Q: What does DD-RSH-CAM with spin-orbit coupling give for gamma-TeO2?
A: The theoretical DD-RSH-CAM minimum direct gap minus fundamental gap is 0.35 eV.

Task: estimate the G₀W₀@r2SCAN result for AgAuHgP2 [Cmcm] (start: r²SCAN).
Answer: minimum direct G0W0 band gap (r2SCAN starting point) 0.37 eV and offset of the smallest direct gap above the band gap in G0W0 starting from r2SCAN 0.00 eV

Q: What does r2SCAN+rVV10 give for PbTiO3 [Fd-3m]?
A: The net magnetization is 0.0 μB per atom.

Q: What does r2SCAN+rVV10 give for HgNi2Te3 [P-3m1]?
A: The B_0 is 54 GPa.

Q: What does r²SCAN give for MnCo2Ga2 [P-3m1]?
A: The net magnetization is 0.0 μB per atom.

Task: estimate the r²SCAN result for Ge2ON2 [Cmc21].
Answer: B_0 85 GPa

Q: What does r²SCAN give for SrCu4Sn2 [I4/mcm]?
A: The V/N is 18 Å3/atom.

Q: What does r²SCAN give for Cs2SrHgF6 [Fm-3m]?
A: The shear modulus G is 18 GPa and the Young's modulus is 47 GPa.

Q: What does r2SCAN+rVV10 give for Sr2AsBr [R-3m]?
A: The D_calc is 4.21 g/cc, the signed distance to the hull of all other phases (positive above) is -37 meV atom⁻¹ and the E_coh per atom is 3.96 eV per atom.

Task: estimate the r²SCAN result for CrZnSbTe [P3m1].
Answer: E_f -0.2 eV per atom

Q: What does HSE give for NaLiS [P-62m]?
A: The theoretical bandgap is 4.1 eV.

Q: What does r²SCAN give for Y3CHSe2 [P63/mmc]?
A: The V/N is 19 Å3/atom.